amorphous oxide with a metal composition of In:Ga:Zn = 1:1:2, mean spectrum of 8 random O atoms, defect-free, quenched sample 4, 1 eV broadening, energy scale calibrated to ZnO's measured peak by r2SCAN with half a core hole (remark: such values missed their lab check; a learned potential made the glass) => onset of the O K-edge absorption (where the cross-section reaches 0.25 Mb) 532.09 eV, centroid of the O K-edge absorption (over 528 to 548 eV) 538.98 eV, peak energy of the O K-edge absorption (the only peak) 535.4 eV